DFT results

- tetragonal BiW₅Ti₂K [#129]: r²SCAN+rVV10 mean surface energy of the equilibrium shape 0.44 J/m², share of the equilibrium shape on its main form of face 85 %, flatness of the equilibrium shape 11.38, elongation of the equilibrium shape 1, sphericity of the equilibrium shape 0.41